DFT results

According to ωB97X-D3(BJ), the gas-phase reaction TiH<sub>3</sub>I + H<sub>2</sub> → TiH<sub>4</sub> + HI has an internuclear separation of the reacting Ti–I bond in the first reactant of 2.51 Å, a Mayer bond order of the reacting Ti-I bond in the first reactant of 1.20, a Hirshfeld charge q_Ti in reactant 1 of 0.46 e, a H–H distance of the second reactant's reacting bond of 0.76 Å and a Mayer bond order of the reacting H–H bond in the second reactant of 1.00.